Computed values

θ-CuAl2 (-5 -3 4)/(-3 2 1) asymmetric 31° grain boundary doped with interstitial carbon, site ranked 3 of 95 by stability with a machine-learned interatomic potential (1 = most stable), 0.91 solute atoms/nm²; RPBE (remark: not checked against measurements); segregation energy from its most stable site in bulk CuAl2 (negative if bound): -0.32 eV